hexagonal tantalum niobium nitride (Ta2NbN3) (space group P-6, hexagonal) by PET-OMat-S (machine-learned potential) -> volume 11.6 Å^3/atom
trigonal In4TeSeS2 (space group P3m1, trigonal) by optB88-vdW -> volume 30.7 Å^3/atom